Calculated properties

Within PBEsol ΔSCF on r2SCAN+rVV10 geometries, a C atom (bonded to 3 H and C) of intact adsorbed acetic acid on (1̄11)-oriented monoclinic HfO₂ with a hydroxylated surface holding 2.3 terminal OH, 2.3 bridged OH and 2.3 H₂O per square nanometre (adsorption density 0.76 nm⁻²) (remark: not checked against measurements; at best metastable, as a reacted form is lower) is found to have a ΔBE(C 1s) vs. C bonded to 3 H and C in AcOH(g) of -0.76 eV.